ωB97M-V with measured sublimation enthalpies gives the reaction Mo((CH3)3CN)2Cl2(g) + 2 AlH3(N(CH3)3)(g) → Mo(s) + 2 AlCl(g) + 3/2 CH3C(CH2)CH3(g) + 2 N(CH3)3(g) + 2 HCN(g) + 5 H2(g) (remark: this method missed its lab check) a heat of reaction at 298 K (ΔH) of 4.67 eV. ωB97M-V with measured sublimation enthalpies gives the reaction Ru(Me-amd)2(CO)2(g) + 4 O2(g) → Ru(s) + 4 CO2(g) + 4 HCN(g) + 2 CO(g) + 7 H2(g) (Me-amd: N,N'-dimethylacetamidinate) (remark: this method missed its lab check) a heat of reaction at 298 K (ΔH) of -9.86 eV. ωB97M-V with measured sublimation enthalpies and rev-vdW-DF2's formation energy of the solid gives the reaction Sc(Me-amd)Cp2(g) + 23/4 [AlH(CH3)2]2(g) → Al3Sc(s) + 12/5 AlCp(g) + 61/10 Al(CH3)3(g) + 2 HCN(g) + 59/10 H2(g) + 47/10 CH4(g) (Me-amd: N,N'-dimethylacetamidinate) (remark: this method missed its lab check) a heat of reaction at 298 K (ΔH) of 8.12 eV. ωB97M-V with measured sublimation enthalpies and rev-vdW-DF2's formation energy of the solid predicts that the reaction TiCl4(g) + 7/2 [AlH(CH3)2]2(g) → TiAl2(s) + 4 Al(CH3)2Cl(g) + AlH2(CH3)(g) + 5 CH4(g) (remark: this method missed its lab check) has a heat of reaction at 298 K (ΔH) of -2.32 eV. ωB97M-V with measured sublimation enthalpies gives the reaction 1/2 [RhCl(PF3)2]2(g) + 1/2 HCHO(g) → Rh(s) + 2 PF3(g) + 1/2 CO(g) + HCl(g) (remark: this method missed its lab check) a heat of reaction at 298 K (ΔH) of 0.58 eV. CCSD(T) with measured sublimation enthalpies and rev-vdW-DF2's formation energy of the solid gives the reaction Ru(Me-amd)2(CO)2(g) + SiCl4(g) → RuSi(s) + 2 CH3NCCH2(g) + 1/4 C2H4(g) + 3/2 HCN(g) + 2 CO(g) + 4 HCl(g) + 1/2 NH3(g) (Me-amd: N,N'-dimethylacetamidinate) a heat of reaction at 298 K (ΔH) of 7.95 eV. ωB97M-V with measured sublimation enthalpies predicts that the reaction Ir(MeCp)(chd)(g) + 12 (CH3)2NNH2(g) → Ir(s) + 12 CH3NCH2(g) + 12 HCN(g) + 39/2 H2(g) (chd: 1,3-cyclohexadiene) (remark: this method missed its lab check) has a heat of reaction at 298 K (ΔH) of 16.25 eV. ωB97M-V with measured sublimation enthalpies and rev-vdW-DF2's formation energy of the solid gives the reaction 3 Rh(CH2CHCH2)(CO)2(g) + 8 SiH2I2(g) → Rh3Si4(s) + 4 SiI4(g) + 3 CH3CHCH2(g) + 6 CO(g) + 13/2 H2(g) (remark: this method missed its lab check) a heat of reaction at 298 K (ΔH) of -6.64 eV. ωB97M-V with measured sublimation enthalpies and rev-vdW-DF2's formation energy of the solid gives the reaction MoCl4(g) + 4 SiH3CH3(g) → MoSi2(s) + 2 SiCl2(g) + 6 H2(g) + 4 CH3(g), per MoCl4 consumed (remark: this method missed its lab check) a heat of reaction at 298 K (ΔH) of 5.98 eV. CCSD(T) with measured sublimation enthalpies and rev-vdW-DF2's formation energy of the solid gives the reaction NiCl2(g) + 15/4 SiH3Cl(g) → NiSi2(s) + 1/2 SiCl4(g) + 5/4 SiHCl3(g) + 5 H2(g) a heat of reaction at 298 K (ΔH) of -4.73 eV. ωB97M-V with measured sublimation enthalpies and rev-vdW-DF2's formation energy of the solid gives the reaction Ti(N(CH3)2)4(g) + Al(CH3)3(g) → TiAl(s) + 4 HCN(g) + 1/2 H2(g) + 7 CH4(g) (remark: this method missed its lab check) a heat of reaction at 298 K (ΔH) of 2.24 eV. ωB97M(2) with measured sublimation enthalpies and rev-vdW-DF2's formation energy of the solid gives the reaction Ru(dmbd)(CO)3(g) + 2 [Al(CH3)2Cl]2(g) → RuAl2(s) + 2 Al(CH3)Cl2(g) + dmbd(g) + 3 CO(g) + 6 CH3(g) (dmbd: 2,3-dimethylbutadiene) (remark: the same calculation in ωB97M-V missed its lab check) a heat of reaction at 298 K (ΔH) of 13.85 eV. CCSD(T) with measured sublimation enthalpies and rev-vdW-DF2's formation energy of the solid gives the reaction Ti(N(CH3)2)2Cl2(g) + Si3H8(g) → TiSi2(s) + 2 CH3NCH2(g) + SiCl2(g) + 5 H2(g) a heat of reaction at 298 K (ΔH) of 3.09 eV. ωB97M-V with measured sublimation enthalpies and rev-vdW-DF2's formation energy of the solid gives the reaction 2 Ni(EtCp)2(g) + 1/2 Si2Cl6(g) + 7/2 H2(g) → Ni2Si(s) + 4 EtCpH(g) + 3 HCl(g) (EtCpH: 1-ethylcyclopentadiene) (remark: this method missed its lab check) a heat of reaction at 298 K (ΔH) of -1.01 eV. ωB97M-V with measured sublimation enthalpies and rev-vdW-DF2's formation energy of the solid gives the reaction Cu(dmap)2(g) + 4 AlH3(N(CH3)3)(g) → CuAl2(s) + 2 AlH2(dmap)(g) + 4 N(CH3)3(g) + 4 H2(g) (dmap: 1-dimethylamino-2-propoxide) (remark: this method missed its lab check) a heat of reaction at 298 K (ΔH) of -3.07 eV. CCSD(T) with measured sublimation enthalpies predicts that the reaction Ni(tmeda)Cl2(g) + H2(g) → Ni(s) + tmeda(g) + 2 HCl(g) (tmeda: tetramethylethylenediamine) has a heat of reaction at 298 K (ΔH) of 1.48 eV. CCSD(T) with measured sublimation enthalpies and rev-vdW-DF2's formation energy of the solid gives the reaction TaI5(g) + 13/12 Si3H8(g) → TaSi2(s) + 5/4 SiI4(g) + 13/3 H2(g), per TaI5 consumed a heat of reaction at 298 K (ΔH) of -2.42 eV.